First-principles data

With B3LYP, we obtain for Zn4O3S (I-42m, tetragonal) (-1.6% uniaxial strain along [110]) a calculated energy band gap of 2.61 eV.